LDA (CP2K, unrelaxed, basis: double-ζ polarised, mesh ang: 28, transmission mesh ang: 130) gives a Σ9(221) Cu grain boundary with the atom at the expanded site removed a specific resistance of 0.436 fΩ m².
LDA (CP2K, on a learned potential's structure, mesh ang: 28, transmission mesh ang: 130) gives a (10-11)-plane grain boundary in elemental Ru a specific resistance of 0.267 fΩ m².
r2SCAN (CP2K, on a learned potential's structure, mesh ang: 28, transmission mesh ang: 130) gives Cu Σ5(100) twist GB + C_i (site 1) a specific resistance of 0.491 fΩ m².
r2SCAN (CP2K, on a learned potential's structure, mesh ang: 28, transmission mesh ang: 130) gives a (10-12) grain boundary in Ru with C in hole 1 and C for its roomy atom a specific resistance of 0.801 fΩ m².
LDA (CP2K, on a learned potential's structure, grid ry: 600, mesh ang: 29, transmission mesh ang: 130) gives a Mo Σ3(112) grain boundary with a vacancy at the loose site (2-fold supercell) a specific resistance of 0.889 fΩ m².